Computed values

Q: What does DFT-r2SCAN give for ThCr2Si2-type YIr2Si2?
A: The shear modulus is 115 GPa and the modulus of elasticity in tension is 287 GPa.

Task: estimate the DFT-HSE06 result for rhombohedral barium tin oxide in R-3.
Answer: theoretical bandgap energy 4.4 eV
Experiment gives BaSnO3 (perovskite, Pm-3m) a band gap of 3.1 eV.

Q: What does r2SCAN+rVV10 give for monoclinic Ge3As2P in C2/m?
A: The shear modulus is 26 GPa and the modulus of elasticity in tension is 62 GPa.

Q: What does DFT-r2SCAN give for Sr2AlO4 in I4/mmm?
A: The V/N is 13 Å3/atom.

Task: estimate the DFT-HSE06 result for orthorhombic LaMoO3 in Pnma.
Answer: V/N 13 Å3/atom

Q: What does DFT-r2SCAN give for tetragonal SrAg8Ga4 in I4/mmm?
A: The bulk modulus is 84 GPa.

Task: estimate the r2SCAN+rVV10 result for a δ-yttrium sesquisulfide(10-2) slab.
Answer: ionization energy 6.6 eV

Q: What does r2SCAN+U give for Ni2Co(PO4)2 in P21?
A: The largest atomic magnetic moment is 2.60 μB, the magnetization is 0.00 T and the ferromagnetic stabilization energy relative to the lowest competing magnetic order is -6 meV per magnetic atom.